According to r2SCAN+rVV10, the reaction MoCp2H2 → C10H11Mo* + H* (by C-H scission; MoCp2H2 = bis(cyclopentadienyl)dihydridomolybdenum) at a full inhibitor layer of butanethiol (bound by BuSH → C4H9* + S* + ½ H2; 2.7 per nm²) on bare W(110) (1.48 nm² cell) (remark: the inhibitors move aside, over an unknown barrier) has a reacting C-H distance at the transition state of 1.40 Å, a reacting H-W distance at the transition state of 3.78 Å and a reacting C-W distance at the transition state of 2.42 Å. At the r2SCAN+rVV10 level, the reaction Ru(tmm)(CO)3 → C7H5O3Ru* + H* (by C-H scission; Ru(tmm)(CO)3 = tricarbonyl(trimethylenemethane)ruthenium) at a full inhibitor layer of acetic acid (bound by AcOH → C2H3O2* + ½ H2; 7.6 per nm²), less one molecule per cell, on clean Ru(0001) surface (1.57 nm² of surface per supercell) shows a reacting C-H distance at the transition state of 1.56 Å, a reacting H-Ru distance at the transition state of 1.62 Å and a reacting C-Ru distance at the transition state of 2.08 Å.